Simulation summary

## a-In₂O₃ with interstitial O, at a site where it rests at charge 0 as a peroxide ion, with O bonded to In at 2.13 Å, In at 2.32 Å, and O bonded to In at 2.18 Å, In at 2.20 Å, In at 2.47 Å, Fermi level at the conduction band minimum, against ½O2
r2SCAN results
remark: a learned potential made the glass; not checked against measurements, and a related check on crystals missed; a single hole may be bound too weakly; one site in one model
E_f (q = -1): -0.08 eV

## freestanding (101̄0)-oriented film of wurtzite ZnO (P63mc, 6 cation layers thick), (2×1) cell, 2 NH₃(ads)/34 Å² on each side
r2SCAN+rVV10 results
remark: not checked against measurements
expansion (+) or contraction (−) of the 1–2 cation layer spacing relative to bulk (numbering starts at the outermost layer, both faces averaged): 0.9 %
expansion (+) or contraction (−) of the 2–3 cation layer spacing relative to bulk (numbering starts at the outermost layer, both faces averaged): 0.1 %
expansion (+) or contraction (−) of the 3–4 cation layer spacing relative to bulk (numbering starts at the outermost layer, both faces averaged): 0.0 %

## aqueous cleavage of the Si-N bond of Si(OH)3-N(SiH3)2 (a cluster model of silicon nitride) by HO2⁻ (keeping its O-O bond), associative attack at 1 molar etchant, with 3 more water molecules included explicitly
ωB97M-V/SMD//B3LYP-D4 results
remark: this method missed its lab check
electronic energy of the entrance-channel complex relative to the separated-reactant asymptote: -85.5 kJ/mol
electronic energy of the first transition state (Si-O bond formation) relative to the separated reactants: -50.8 kJ/mol
relative electronic energy of the first intermediate (adduct, separated reactants = 0): -71.7 kJ/mol
ΔE(TS2, H transfer) relative to separated reactants: -13.0 kJ/mol
electronic energy ΔE of intermediate 2 (adduct) referenced to the free reactants: -16.9 kJ/mol
electronic energy of the silicon–nitrogen bond cleavage transition state (TS3) referenced to the infinitely separated reactants: -24.9 kJ/mol

## the gas-phase protolysis Rh(acac)(cod) + HI → Rh(cod)I + Hacac, Hacac: acetylacetone (enol), acac: acetylacetonate, cod: 1,5-cyclooctadiene
r2SCAN-D4//ωB97X-D3(BJ) results
remark: the same calculation in ωB97M-V missed its lab check on activation energies; the saddle lies below the separated products
activation enthalpy ΔH‡ at 298 K for the singlet pathway from isolated reactants: 3.0 kJ/mol